First-principles data

V_O at the 180° (100) domain wall in orthorhombic Pca2_1 HfO₂, with the tetragonal pattern kept and the polar layers in register, charge +1, defect at (0.25, 0.75, 0.25) of the non-polar parent's cell, 3-fold O site, one defect per 51 Å² of wall, wall moving with oxygen staying in its cation tetrahedron; HSE06 on r²SCAN+rVV10 geometries (remark: not checked against measurements; the wall slides freely from some places; the fixed cell favours places midway through a step; depends on the cell's width; uncorrected for its images' field, which can attract the wall); Eb (wall step through the defect, easier direction) 0.115 eV; energy barrier for the domain wall to step through the defect in the harder direction 0.142 eV; overall migration barrier of the domain wall past the defect in the easier direction 0.539 eV; overall migration barrier of the domain wall past the defect in the harder direction 0.544 eV